Computed values

Rb3AlO3 (space group P21/c)
functional: r2SCAN
K_0: 33 GPa

GeSi38BC39As (space group P1, triclinic)
functional: r2SCAN
K_0: 223 GPa